Σ3 (112)[1-10] symmetric tilt CSL boundary in CsCl-type RuAl with Al substituted by Ag, one segregated atom for every 0.87 nm² of boundary | r2SCAN (remark: not checked against measurements; a lower, rearranged form isn't counted; the host has moments that may be an artifact) | energy of the solute at its most stable segregation site minus that on a substitutional site in bulk RuAl: -0.63 eV